Calculated properties

| compound | case | functional | remark | result |
|---|---|---|---|---|
| amorphous In-Ga oxide (In:Ga = 1:2) | Ga atom (bonded to 5 O at 1.83 to 2.11 Å), defect-free, quenched sample 6 | r2SCAN meta-GGA | such values missed their lab check; a learned potential made the glass | quadrupole coupling C_Q of ⁷¹Ga -26.0 MHz; field-gradient asymmetry η 0.68 |
| amorphous In-Ga-Zn oxide (In:Ga:Zn = 3:2:1) | Ga atom (bonded to 4 O; 2.52 Å from the defect) at interstitial H (charge -1; as a hydroxyl; nearest metals Ga at 2.4 Å, Ga at 2.5 Å, Zn at 2.5 Å, In at 2.7 Å and In at 2.7 Å) | r2SCAN meta-GGA | such values missed their lab check; a learned potential made the glass; it may ionize in a larger cell; metals trap two of the electrons, and in HSE06 such forms are almost never as stable as charge +1 | quadrupole coupling C_Q of ⁷¹Ga 18.4 MHz; field-gradient asymmetry η 0.81 |
| a-InGaO (In:Ga = 1:5) | Ga atom (with a share of the trapped electrons; neighbours O at 1.90, 1.90 and 1.94 Å; nearest metal Ga at 2.65 Å; 1.55 Å from the defect) at an O vacancy (charge 0; the missing O was bonded to 3 Ga; nearest metals Ga at 1.5 Å, Ga at 1.6 Å, Ga at 2.1 Å, Ga at 3.3 Å and Ga at 3.4 Å) | HSE06 on r2SCAN geometries | such values missed their lab check; a learned potential made the glass; the sign means little, as η is near 1 | quadrupole coupling C_Q of ⁷¹Ga -18.4 MHz; field-gradient asymmetry η 0.94 |
| a-InGaO (In:Ga = 3:1) | Ga atom (bonded to 4 O; 3.99 Å from the defect) at an O vacancy (charge 0; the missing O was bonded to 2 In and 2 Ga; nearest metals Ga at 1.7 Å, In at 2.3 Å, Ga at 2.4 Å, In at 2.5 Å and Ga at 3.5 Å) | HSE06 on r2SCAN geometries | such values missed their lab check; a learned potential made the glass; the structure isn't a minimum in HSE06; it may ionize in a larger cell | quadrupole coupling C_Q of ⁷¹Ga -10.8 MHz |